According to GGA-PBEsol, W diffusion along the Σ13 (31-40)[0001] symmetric tilt grain boundary in hcp Ru (remark: the same calculation in r2SCAN missed its lab check) has an activation energy including any defect formation (along [0001]) of 3.19 eV and an activation energy including any defect formation (along [5-720]) of 3.23 eV.
According to r²SCAN, Re migration along a Σ3 [11̄0](111) symmetric tilt boundary of bcc-Mo (remark: this method missed its lab check) has an activation energy including any defect formation (along [1-10]) of 2.47 eV, an activation energy including any defect formation (along [11-2]) of 2.48 eV, an activation energy in the easiest direction minus the bulk's of -2.10 eV and an activation energy in the easiest direction minus the bulk's, plus the segregation energy of -2.57 eV.